DFT results

formula  symmetry  case  functional  remark  result
Cs2F6Tc  P-3m1  F_i×, calculated in a cell of 27 atoms  PBEsol  -  density of states N(E) averaged over approximately EF ± 0.4 eV 0.797 states/eV per atom
Pt5InGe  P4/mmm  Cu substituting for Pt (12-fold site), 1 in 20  SOGGA  -  density of states N(E) averaged over approximately EF ± 0.4 eV 0.392 states/eV per atom
Au5SbSi  P4/mmm  Si_i×, calculated in a cell of 28 atoms  r²SCAN  -  density of states N(E) averaged over approximately EF ± 0.4 eV 0.280 states/eV per atom
AgPt2S4  I4_1/amd  -  PBEsol  -  density of states N(E) averaged over approximately EF ± 0.4 eV 0.512 states/eV per atom
Mg3PtSi2Y3  P31m  As_Si, substituted fraction x = 1/12  MS0  -  density of states N(E) averaged over approximately EF ± 0.4 eV 0.338 states/eV per atom
PtTe  R-3m  S_Te, substituted fraction x = 1/14  rVV10  -  density of states N(E) averaged over approximately EF ± 0.4 eV 0.503 states/eV per atom
AgAu2SrZn2  P-3m1  Au_Ag×, calculated in a cell of 36 atoms  PBEsol  doubtful  density of states N(E) averaged over approximately EF ± 0.4 eV 0.392 states/eV per atom
Co5FePt4  Amm2  -  PBEsol  -  density of states N(E) averaged over approximately EF ± 0.4 eV 1.130 states/eV per atom; spin polarization near the Fermi level -50.22 %; maximum local spin moment 2.703 μB
Al2Cu3Y  P6/mmm  N_i×, calculated in a cell of 36 atoms  r2SCAN-L  -  density of states N(E) averaged over approximately EF ± 0.4 eV 0.412 states/eV per atom
AlIrSc2  Fm-3m  Ta_Sc, substituted fraction x = 1/16  TPSS  -  density of states N(E) averaged over approximately EF ± 0.4 eV 0.486 states/eV per atom
2H-TaS2  P63/mmc  P substituting for S, 1 in 16  rVV10  doubtful: the cells may differ in a second way, such as a distortion that only some of them made, so their differences needn't come from the stated change  density of states N(E) averaged over approximately EF ± 0.4 eV 0.652 states/eV per atom
CaP2Ru2  I4/mmm  -  HSE06  -  density of states N(E) averaged over approximately EF ± 0.4 eV 0.221 states/eV per atom